Computed values

tetragonal LaRuOsSi2 (I-4m2, tetragonal) / DFT-PBEsol / C33 193.0 GPa / C44 80.21 GPa / Poisson's ratio (Hill) 0.262 / vL (polycrystal) 5.214 km/s / isotropic aggregate VS 2.963 km/s / Debye temperature from elastic constants 378.2 K
tetragonal MgHfBi (P4/nmm, tetragonal) / SG4 / C33 140.2 GPa / C44 21.67 GPa / Poisson's ratio (Hill) 0.292 / vL (polycrystal) 3.451 km/s / isotropic aggregate VS 1.871 km/s / Debye temperature from elastic constants 217.4 K